When scandium replacing zirconium (ScZr) in Zn3Zr [Pm-3m, #221] (1 out of 8) is calculated with hybrid DFT (HSE06), the N(E) within ~0.4 eV of EF is 0.535 states/eV per atom.

When tungsten replacing niobium (WNb) (4-fold site) in Nb5Si3 [Fmmm, #69] (1 out of 20) is calculated with r2SCAN-L, the N(E) within ~0.4 eV of EF is 0.455 states/eV per atom.

We ran SCAN+rVV10 on Pt4Y2GeSi3 [P-4m2, #115] and found that its N(E) within ~0.4 eV of EF is 0.454 states/eV per atom.

We ran DFT-PBEsol on Ga2ZrSc2 [P4/mbm, #127] and found that its N(E) within ~0.4 eV of EF is 1.087 states/eV per atom.

We ran DFT (r2SCAN) on a neutral As-on-Sb antisite in La6Sb2AsTe3 [P-1] (36-atom cell) and found that its N(E) within ~0.4 eV of EF is 0.444 states/eV per atom.

We ran HSE03 on h-W2N3 and found that its N(E) within ~0.4 eV of EF is 0.291 states/eV per atom.

When Rh2Sb [Pnma] is calculated with hybrid DFT (HSE06), the N(E) within ~0.4 eV of EF is 0.476 states/eV per atom.

We ran DFT (r2SCAN) on tin replacing arsenic (SnAs) in GaIn2P2As [P-3m1, #164] (1 out of 4) and found that its N(E) within ~0.4 eV of EF is 0.382 states/eV per atom.

When a neutral sulfur vacancy (VS) (site 2 of 4) in MoTaS4 [R3m, #160] (24-atom supercell) is calculated with rVV10, the N(E) within ~0.4 eV of EF is 0.239 states/eV per atom.

When silicon replacing germanium (SiGe) (3-fold site) in Hf3Co2Ge4 [C2/m, #12] (1 out of 16) is calculated with hybrid DFT (HSE06) (remark: doubtful: the cells may be in different spin or electronic states, so their differences needn't come from the stated change), the N(E) within ~0.4 eV of EF is 0.278 states/eV per atom and the net μ_spin per cell is 8.136 μ_B.

When platinum replacing palladium (PtPd) (next to 10 Cu and 2 Pd) in Cu7Pd5 [C2/m, #12] (10% Pt doping) is calculated with r2SCAN+D3(BJ), the N(E) within ~0.4 eV of EF is 0.471 states/eV per atom.

When Ti3C2Si [P63/mmc, #194] is calculated with DFT (LDA), the N(E) within ~0.4 eV of EF is 0.317 states/eV per atom.